{"compound": "BAlAsSb", "space_group": "Cm, No. 8", "method": "DFT (PBEsol)", "theoretical density [g cm⁻³]": 4.730, "mean distance to the closest neighbouring atom [angstrom]": 2.250, "cell length a [angstrom]": 13.10, "b [angstrom]": 3.833, "cell parameter along the c axis [angstrom]": 6.652, "lattice parameter β (conventional cell) [deg]": 99.75}
{"compound": "TaNbV2O10", "space_group": "P1, No. 1", "method": "DFT (PBEsol)", "theoretical density [g cm⁻³]": 4.921, "mean distance to the closest neighbouring atom [angstrom]": 1.773, "cell length a [angstrom]": 5.422, "b [angstrom]": 5.423, "cell parameter along the c axis [angstrom]": 6.434, "avg. distance from Nb to its 6 NNs [angstrom]": 1.987}
{"compound": "Na2NiCl4", "space_group": "Pbam, No. 55", "method": "DFT (PBE)", "theoretical density [g cm⁻³]": 2.684, "mean distance to the closest neighbouring atom [angstrom]": 2.523, "cell length a [angstrom]": 6.889, "b [angstrom]": 11.83, "cell parameter along the c axis [angstrom]": 3.741, "avg. distance from Ni to its 6 NNs [angstrom]": 2.450}
{"compound": "CaMgO2", "space_group": "P4/mmm", "method": "DFT (PBE)", "theoretical density [g cm⁻³]": 3.309, "mean distance to the closest neighbouring atom [angstrom]": 2.293, "avg. distance from Ca to its 6 NNs [angstrom]": 2.295, "avg. distance from Mg to its 6 NNs [angstrom]": 2.295}
{"compound": "BaSrIn2O5", "space_group": "Cm", "method": "DFT (PBE)", "theoretical density [g cm⁻³]": 5.806, "mean distance to the closest neighbouring atom [angstrom]": 2.214, "cell length a [angstrom]": 8.626, "b [angstrom]": 16.44, "cell parameter along the c axis [angstrom]": 5.997, "lattice parameter β (conventional cell) [deg]": 134.0}
{"compound": "Hf2ZrTiO8", "space_group": "I-4, No. 82", "method": "DFT (PBEsol)", "theoretical density [g cm⁻³]": 8.039, "mean distance to the closest neighbouring atom [angstrom]": 1.972, "cell length a [angstrom]": 4.999, "cell parameter along the c axis [angstrom]": 10.32, "avg. distance from Ti to its 4 NNs [angstrom]": 1.854}
{"compound": "Al4P3As", "space_group": "Amm2, No. 38", "method": "DFT (PBEsol)", "theoretical density [g cm⁻³]": 2.719, "mean distance to the closest neighbouring atom [angstrom]": 2.379, "cell length a [angstrom]": 3.906, "b [angstrom]": 7.811, "cell parameter along the c axis [angstrom]": 11.04, "avg. distance from Al to its 4 NNs [angstrom]": 2.392}
{"compound": "Hf3Fe3PbGe2", "space_group": "P-62m, No. 189", "method": "DFT (PBEsol)", "theoretical density [g cm⁻³]": 12.31, "mean distance to the closest neighbouring atom [angstrom]": 2.535, "cell length a [angstrom]": 6.406, "cell parameter along the c axis [angstrom]": 4.004, "avg. distance from Ge to its 9 NNs [angstrom]": 2.633, "avg. distance from Pb to its 9 NNs [angstrom]": 2.711}
{"compound": "In3GaN4", "space_group": "C2/m, No. 12", "method": "DFT (PBEsol)", "theoretical density [g cm⁻³]": 8.296, "mean distance to the closest neighbouring atom [angstrom]": 2.192, "cell length a [angstrom]": 10.16, "b [angstrom]": 4.573, "cell parameter along the c axis [angstrom]": 9.063, "lattice parameter β (conventional cell) [deg]": 116.6}
{"compound": "TiGe2O6", "space_group": "C222", "method": "r2SCAN meta-GGA", "theoretical density [g cm⁻³]": 3.016, "mean distance to the closest neighbouring atom [angstrom]": 1.744, "cell length a [angstrom]": 5.409, "b [angstrom]": 9.727, "cell parameter along the c axis [angstrom]": 6.051, "avg. distance from Ti to its 4 NNs [angstrom]": 1.802}
{"compound": "Cs2SiCl5F", "space_group": "I4mm, No. 107", "method": "r2SCAN meta-GGA", "theoretical density [g cm⁻³]": 3.098, "mean distance to the closest neighbouring atom [angstrom]": 2.412, "cell length a [angstrom]": 7.187, "cell parameter along the c axis [angstrom]": 10.18, "mean nearest-neighbour distance of F [angstrom]": 1.659, "mean nearest-neighbour distance of Cl [angstrom]": 2.239}
{"compound": "CuAu-ordered InGaSb2", "space_group": "P-4m2", "method": "DFT (PBEsol)", "theoretical density [g cm⁻³]": 5.630, "mean distance to the closest neighbouring atom [angstrom]": 2.707, "avg. distance from In to its 4 NNs [angstrom]": 2.801, "avg. distance from Ga to its 4 NNs [angstrom]": 2.675}
{"compound": "TiWCu2", "space_group": "P4mm, No. 99", "method": "DFT (PBE)", "theoretical density [g cm⁻³]": 10.44, "mean distance to the closest neighbouring atom [angstrom]": 2.625, "avg. distance from Ti to its 14 NNs [angstrom]": 2.850, "avg. distance from W to its 14 NNs [angstrom]": 2.845}
{"compound": "Mg2ZnIn", "space_group": "Imm2, No. 44", "method": "r2SCAN meta-GGA", "theoretical density [g cm⁻³]": 4.551, "mean distance to the closest neighbouring atom [angstrom]": 2.880, "avg. distance from In to its 12 NNs [angstrom]": 3.132, "avg. distance from Zn to its 12 NNs [angstrom]": 3.080}
{"compound": "CdHg3SeTe3", "space_group": "Cm, No. 8", "method": "r2SCAN meta-GGA", "theoretical density [g cm⁻³]": 7.190, "mean distance to the closest neighbouring atom [angstrom]": 2.769, "cell length a [angstrom]": 16.95, "b [angstrom]": 4.575, "cell parameter along the c axis [angstrom]": 7.915, "lattice parameter β (conventional cell) [deg]": 117.7}
{"compound": "Ti4Fe3Co", "space_group": "Im-3m", "method": "DFT (PBE)", "theoretical density [g cm⁻³]": 6.682, "mean distance to the closest neighbouring atom [angstrom]": 2.564, "cell length a [angstrom]": 5.922, "avg. distance from Fe to its 8 NNs [angstrom]": 2.564, "avg. distance from Co to its 8 NNs [angstrom]": 2.564}
{"compound": "Sb3AsO6", "space_group": "P21", "method": "PBE+D3(BJ)", "theoretical density [g cm⁻³]": 5.364, "mean distance to the closest neighbouring atom [angstrom]": 1.936, "b [angstrom]": 13.48, "cell parameter along the c axis [angstrom]": 5.628, "lattice parameter β (conventional cell) [deg]": 94.16, "avg. distance from As to its 3 NNs [angstrom]": 1.834}
{"compound": "tetragonal CaTiO3", "space_group": "I4/mcm", "method": "DFT (PBEsol)", "theoretical density [g cm⁻³]": 4.079, "mean distance to the closest neighbouring atom [angstrom]": 2.035, "cell length a [angstrom]": 5.341, "cell parameter along the c axis [angstrom]": 7.759, "avg. distance from Ca to its 12 NNs [angstrom]": 2.708, "measured": "a = 5.498, c = 7.783 Å (tetragonal, high-temperature phase, between 1498 and 1634 K); CaTiO3 (monoclinic): density 4.02 g/cm³"}
{"compound": "SnPb3Te4", "space_group": "Pm-3m, No. 221", "method": "DFT (PBE)", "theoretical density [g cm⁻³]": 7.454, "mean distance to the closest neighbouring atom [angstrom]": 3.266, "cell length a [angstrom]": 6.531, "avg. distance from Sn to its 6 NNs [angstrom]": 3.266, "avg. distance from Pb to its 6 NNs [angstrom]": 3.266}
{"compound": "Hf3ZrNbC3N2", "space_group": "Imm2, No. 44", "method": "r2SCAN meta-GGA", "theoretical density [g cm⁻³]": 10.87, "mean distance to the closest neighbouring atom [angstrom]": 2.253, "cell length a [angstrom]": 3.250, "b [angstrom]": 4.550, "cell parameter along the c axis [angstrom]": 16.20, "avg. distance from Hf to its 6 NNs [angstrom]": 2.279}
{"compound": "Li6La2C2SeS", "space_group": "Cm, No. 8", "method": "DFT (PBE)", "theoretical density [g cm⁻³]": 4.071, "mean distance to the closest neighbouring atom [angstrom]": 2.373, "cell length a [angstrom]": 15.12, "b [angstrom]": 3.988, "cell parameter along the c axis [angstrom]": 6.912, "lattice parameter β (conventional cell) [deg]": 117.2}
{"compound": "Ti2TaNbSi8", "space_group": "Pm", "method": "r2SCAN meta-GGA", "theoretical density [g cm⁻³]": 5.657, "mean distance to the closest neighbouring atom [angstrom]": 2.498, "cell length a [angstrom]": 7.082, "b [angstrom]": 3.576, "cell parameter along the c axis [angstrom]": 7.114, "lattice parameter β (conventional cell) [deg]": 104.4}
{"compound": "B2 FeCo", "space_group": "Pm-3m", "method": "DFT (PBE)", "theoretical density [g cm⁻³]": 8.306, "mean distance to the closest neighbouring atom [angstrom]": 2.461, "avg. distance from Fe to its 8 NNs [angstrom]": 2.461, "avg. distance from Co to its 8 NNs [angstrom]": 2.461, "measured": "density 8.2 g/cm³ (wairauite)"}
{"compound": "Al3InGa2P2Sb4", "space_group": "C2, No. 5", "method": "r2SCAN meta-GGA", "theoretical density [g cm⁻³]": 4.556, "mean distance to the closest neighbouring atom [angstrom]": 2.547, "cell length a [angstrom]": 5.995, "b [angstrom]": 17.93, "cell parameter along the c axis [angstrom]": 5.995, "lattice parameter β (conventional cell) [deg]": 90.24}